Computed values

DFT (r2SCAN) run on tetragonal CsMgAs (#129) finished: total magnetic moment per atom = 0.0 μB/atom
r2SCANh run on monoclinic AgMg23Cd7GaO32 (#8) finished: formation enthalpy = -2.4 eV/atom
HSEsol run on monoclinic Na3Mo3Sb2As (#11) finished: total magnetic moment per atom = 0.0 μB/atom
r2SCAN+U run on Co2(SeO3)F2 (Pnma) finished: density ρ = 4.82 g/cm3, energy above the convex hull of competing phases = -35 meV/atom